HISS run on Ga_As near the interface of Al2O3-capped, cation-terminated In0.5Ga0.5As(001), in In0.5Ga0.5As, 7.9 Å from Al2O3/In0.5Ga0.5As interface 2, lower cation-terminated In0.5Ga0.5As(001) face, site coordinated by 2 Ga and 2 In (remark: one site in one model; the same calculation in HSE06 missed its lab check) finished: transition level above valence band of In0.5Ga0.5As (+1/0) = 0.03 eV, transition level above valence band of In0.5Ga0.5As (0/-1) = 0.52 eV
HSE06 run on interstitial H near the interface of pseudomorphic In0.5Ga0.5As on InP(001), 1.1 Å into the InP from interface 1, bonded to 1 P at charge +1, bonded to 2 In at charge -1 (remark: one site in one model; a metastable level; this method missed its lab check) finished: transition level above valence band of In0.5Ga0.5As (0/-1) = 0.51 eV, transition level below conduction band of In0.5Ga0.5As (0/-1) = 0.01 eV, transition level above valence band of InP (0/-1) = 0.97 eV, transition level below conduction band of InP (0/-1) = 0.35 eV